Calculated properties

According to r2SCAN (Freysoldt), the Al–vacancy pair in polar HfO2 (four-coordinated vacancy site, Δμ(O) = −2 eV) has a depth of the first electron of 1.84 eV, a relaxation energy of the first electron of 1.13 eV and a binding energy of 0.721 eV.